DFT results

SevenNet-0 (machine-learned potential) predicts that ZrNb2Co4Ge4 (Immm) has a B0 of 166 GPa.
r2SCAN predicts that Ga₂Y₃Ge₂ (C2/m) has a B0 of 80 GPa.
MACE-MPA-0 (machine-learned potential) gives ZnMgSr (P4/nmm) a B0 of 27 GPa.
PBEsol predicts that In₂Rh₄V₃Nb (Amm2) has a B0 of 189 GPa.
r2SCAN predicts that Zn₅CdSe₄TeS (P3) has a B0 of 62 GPa.
MACE-MPA-0 (machine-learned potential) gives ordered Sn₀.₅Ge₀.₂₅Si₀.₂₅ (P-3m1) a B0 of 50 GPa.
MACE-MPA-0 (machine-learned potential) gives Ni₃Ru₇ (P-6m2) a B0 of 273 GPa.
SevenNet-l3i5 (machine-learned potential) gives Mn₂SrSiGe (Cmcm) (remark: doubtful: it relaxed to a cell whose proportions differ from the given one's by over 8%) a B0 of 60 GPa.
PBEsol gives Au₃AgY₂Mg₂ (I4mm) a B0 of 82 GPa.
PBEsol gives ordered Cd₀.₇₅Zn₀.₂₅S₀.₇₅Se₀.₂₅ (Cm) a B0 of 61 GPa.
PBEsol predicts that BiSr₂RbO₅ (Immm) has a B0 of 85 GPa.
SevenNet-0 (machine-learned potential) gives AlLu₂LaO₆ (Pmn2₁) a B0 of 131 GPa.
rigid-ion Morse (force field) predicts that SnSc₂MgO₆ (P-3m1) has a B0 of 153 GPa.
EAM (force field) gives Au₆PdMg (Fmmm) a B0 of 149 GPa.
r2SCAN predicts that PdBaSe₂ (Cmcm) has a B0 of 39 GPa.
PET-OMat-S (machine-learned potential) gives Zn₃Ti₂Hf (P4/mmm) a B0 of 112 GPa.
rVV10 gives Sn2Te (P21/m) a B0 of 29 GPa.
PBEsol gives BaSrMn2F12 (R-3m) a B0 of 60 GPa.
PBEsol predicts that CuMgCa (P-62m) has a B0 of 44 GPa.
PBEsol gives VNbCSn (P-6m2) a B0 of 172 GPa.
r2SCAN predicts that TaFeGe (P-62m) has a B0 of 235 GPa.
HSE06 predicts that Hf2WAl2Ga (C2/m) has a B0 of 155 GPa.
PBEsol gives Pb₆Se₅S (P-62m) a B0 of 53 GPa.
PET-MAD-S 1.6 (machine-learned potential) gives HfLi₂K₂Se₄ (C2/m) a B0 of 33 GPa.